Simulation summary

Task: estimate the r2SCAN+rVV10 shifted to the HSE06 gap result for Na4Ca2SnP4 in Cc.
Answer: computed optical absorption onset relative to E$_g$ 0.30 eV, photon energy at which the direct absorption coefficient reaches 10 μm⁻¹ 2.90 eV, α at 589 nm (direct transitions only) 2.4 per μm and maximum theoretical PV efficiency for a 0.5-micrometer-thick absorber (direct absorption only) 23.5 %

Q: What does r2SCAN give for gamma-Ca$_3$P$_2$O$_8$?
A: The avg. Bader charge (Ca) is 1.66 e, the avg. Bader charge (P) is 3.88 e and the avg. Bader charge (O) is -1.59 e.

Q: What does r2SCAN+rVV10 give for C$_{14}$H$_4$N$_4$O$_2$S$_2$ in P2$_1$/c?
A: The average QTAIM atomic volume of C is 9.0 Å^3, the average QTAIM atomic volume of H is 5.9 Å^3, the average QTAIM atomic volume of O is 17.9 Å^3, the average QTAIM atomic volume of N is 15.2 Å^3 and the average QTAIM atomic volume of S is 18.4 Å^3.

Q: What does r2SCAN give for MnRh4Al3 in I4/mmm?
A: The Drude plasma frequency is 4.28 eV, the r.m.s. Fermi speed is 7.83 ×10⁵ m/s, the product of electrical resistivity ρ and carrier mean free path λ is 21.4 ×10⁻¹⁶ Ω m², the minimum plasma frequency is 3.94 eV, the plasma frequency along the direction where it is highest is 4.43 eV and the ρ × λ (best axis) is 20.0 ×10⁻¹⁶ Ω m².

Q: What does r2SCAN give for CoTi$_4$Ge in P4/mcc (remark: With all its spins parallel, the crystal lies 9.6 meV per spin above this order in r2SCAN, which is far less than in the model. So its spins don't follow the model, and none of these values can be relied on)?
A: The T$_N$ is 177 K, the T$_{MFA}$ is 260 K, the Weiss constant θ is 69 K, the energy width of the spin-wave spectrum is 311 meV and the highest magnon speed is 30 km s⁻¹.

Task: estimate the r2SCAN result for La5Pd2In in I4/mcm.
Answer: saturation magnetization 0.025 T and spin polarisation at the Fermi level -3 %

Task: estimate the r2SCAN+rVV10 result for CrTeBr in P3m1.
Answer: band-gap shift per unit pressure -60.9 meV/GPa, computed V(dE_g/dV) 1.36 eV, computed a$_V$ (lowest direct gap) 1.58 eV, normalized volume derivative of the magnetic moment, (V/M)(dM/dV) 0.21 and B 22.4 GPa

Q: What does r2SCAN give for Pt$_7$Rh$_3$ in C2/m?
A: The elastic constant C$_{44}$ is 123 GPa, the elastic constant C$_{55}$ is 73.2 GPa, the elastic constant C$_{66}$ is 119 GPa, the elastic constant C$_{15}$ is 13.0 GPa, the elastic constant C$_{25}$ is -2.5 GPa and the elastic constant C$_{35}$ is -22.7 GPa.

Q: What does HSE06 give for ordered Zr$_{0.25}$Ti$_{0.75}$Te$_2$ in R-3m?
A: The computed band gap including spin-orbit coupling is 0.00 eV.

Task: estimate the r2SCAN+U result for MnBaB$_2$O$_5$ in P2$_1$/c.
Answer: EFG tensor eigenvalue V$_{zz}$ for Ba 6.91 ×10²¹ V/m², η$_Q$(Ba) 0.67, magnitude of e²qQ/h at the Ba site 39.4 MHz, Ba NQR frequency ν$_{NQR}$ (highest line) 21.1 MHz, EFG tensor eigenvalue V$_{zz}$ for Mn 4.89 ×10²¹ V/m² and η$_Q$(Mn) 0.26

Q: What does r2SCAN give for Cd₂EuP₂ in P-3m1?
A: The avg. Bader charge (Eu) is 1.41 e, the avg. Bader charge (Cd) is 0.55 e and the avg. Bader charge (P) is -1.25 e.

Task: estimate the r2SCAN result for Sn$_3$PtCa$_2$ in Fmmm.
Answer: formation energy from the elements -0.7 eV atom⁻¹

Q: What does r2SCAN give for W2PdPt3 in Pmm2?
A: The shear modulus is 140 GPa, the elastic modulus is 365 GPa, the Poisson ratio (ν) is 0.30, the mass per unit volume is 19.4 g/cm³, the B is 302 GPa and the universal anisotropy index (5G_V/G$_R$ + K$_V$/K$_R$ − 6) is 0.57.

Task: estimate the r2SCAN result for InZrMg$_2$ in P4/mmm.
Answer: unscreened Drude ħω_p 4.03 eV, lowest bulk plasmon energy 13.16 eV, solar absorptance at zero transmittance 47 %, VLT (10 nm film) 29 %, width of the hyperbolic region 0.00 eV and absorptive part ε$_2$ of the interband dielectric function averaged from 800 to 2500 nm 23

Task: estimate the r2SCAN result for YPt2AlSi in P4/nmm.
Answer: Drude plasma frequency 4.92 eV, r.m.s. Fermi speed 5.60 ×10⁵ m/s, product of electrical resistivity ρ and carrier mean free path λ 12.1 ×10⁻¹⁶ Ω m², minimum plasma frequency 3.92 eV, plasma frequency along the direction where it is highest 5.35 eV and ρ × λ (best axis) 9.93 ×10⁻¹⁶ Ω m²

Task: estimate the r2SCAN result for Sc2Pd9In in P4/mmm (remark: metallic, and in good metals electrons carry most of the heat).
Answer: B/G ratio 2.95, speed of sound (longitudinal) 4.76 km s⁻¹, S-wave velocity V$_S$ 2.30 km s⁻¹, average elastic wave velocity v$_m$ 2.58 km s⁻¹, Θ$_D$ 307 K and glass limit of κ$_{lat}$ 0.83 W/m·K

Q: What does r2SCAN give for Al$_4$GaAg in P2$_1$/m?
A: The elastic constant C$_{11}$ is 136 GPa, the elastic constant C$_{12}$ is 63.8 GPa, the elastic constant C$_{13}$ is 73.9 GPa, the elastic constant C$_{22}$ is 133 GPa, the elastic constant C$_{23}$ is 68.1 GPa and the elastic constant C$_{33}$ is 124 GPa.

Task: estimate the r2SCAN result for Rh$_5$NiZr$_2$ in Pbam.
Answer: Drude plasma frequency 4.68 eV, r.m.s. Fermi speed 4.00 ×10⁵ m/s, product of electrical resistivity ρ and carrier mean free path λ 9.74 ×10⁻¹⁶ Ω m², minimum plasma frequency 4.24 eV, plasma frequency along the direction where it is highest 5.06 eV and ρ × λ (best axis) 8.67 ×10⁻¹⁶ Ω m²

Q: What does HSE06 give for CaAg7F12 in Immm?
A: The highest Ag on-site moment magnitude within atom-centered spheres is 0.57 μ_B and the highest F on-site moment magnitude within atom-centered spheres is 0.11 μ_B.

Task: estimate the r2SCAN result for Ni3Sn-type Co$_3$Cr (remark: metallic, and in good metals electrons carry most of the heat).
Answer: B/G ratio 1.42, speed of sound (longitudinal) 6.16 km s⁻¹, S-wave velocity V$_S$ 3.71 km s⁻¹, average elastic wave velocity v$_m$ 4.11 km s⁻¹, Θ$_D$ 548 K and glass limit of κ$_{lat}$ 1.5 W/m·K

Task: estimate the r2SCAN+rVV10 result for Rb3K2AuBi2 in R-3m.
Answer: conduction-band density-of-states effective mass 0.17 m0, N$_c$ at room temperature 1.8e+18 per cm³, energy difference between the first and second conduction bands 1.43 eV, effective mass of a hole (m*$_h$) 1.8 m0, hole DOS mass m$_{dh}$ 3.5 m0 and VB effective density of states at room temperature 1.6e+20 per cm³

Q: What does r2SCAN give for MoNbTa$_2$B$_4$ in Amm2?
A: The mean atomic volume is 11 Å^3/atom.

Q: What does r2SCAN+rVV10 give for SrLa5Se6 in C2/m?
A: The B$_0$ is 71 GPa.

Q: What does r2SCAN give for Ir$_4$CoY$_2$P$_3$ in P-4m2?
A: The (ρλ)_max (worst transport axis) is 400 ×10⁻¹⁶ Ω m².